Calculated properties

compound  space group  case  method  remark  result
MgMnIn4Se5S3  #1  -  PBEsol+DMFT  -  computed band gap 0.40 eV
TaPt2(001) surface  #62  8.5 Å film  hybrid DFT (HSE06)  doubtful: it includes the strain energy of another functional's geometry  surface energy γ 2.18 J/m2
PdSn(10-10) surface  #194  3.5 Å film  HISS  doubtful  work function 4.54 eV
Pt6Cu5Sb  Immm  -  r2SCAN+SOC  doubtful: it includes the strain energy of another functional's geometry  formation energy -0.20 eV per atom
HgAsP(11-20) surface  #156  5.2 Å film  DFT (r2SCAN)  doubtful: it includes the strain energy of another functional's geometry  surface energy γ 0.43 J/m2
WPO4F  #15  -  hybrid DFT (HSE06)  -  density of states within about 0.4 eV of the Fermi energy 0.126 states/eV per atom
Sn4Si4CGe7  P1  Sb substituting for Si (site 4 of 4), 1 in 8  BEEF-vdW  doubtful: it includes the strain energy of another functional's geometry  energy of substitution 0.57 eV
Mo2STe3  #6  -  r2SCAN+rVV10  -  cell parameter a 6.298 Å; b lattice parameter 3.378 Å; lattice parameter c 6.864 Å; density 6.901 g/cm^3; average distance from each atom to its closest neighbor 2.585 Å; ∠(a, c) of the conventional cell 90.80 degrees
LiYCu2P2(10-10) surface  #164  10.2 Å film  r2SCAN+rVV10  -  computed band gap 0.00 eV
MgVGaO4  Imma  -  DFT (LDA)  -  density of states within about 0.4 eV of the Fermi energy 0.387 states/eV per atom; spin polarisation in the vicinity of the Fermi level 86.66 %; largest on-site spin moment 1.722 Bohr magnetons
Tl2CdGeS4  #121  -  hybrid DFT (HSE06)  -  formation energy -0.50 eV per atom
Ta2W2Se5Te3  #1  neutral Se vacancy (VSe) (site 4 of 5), 24-atom cell  v2-sregTM  -  density of states within about 0.4 eV of the Fermi energy 0.389 states/eV per atom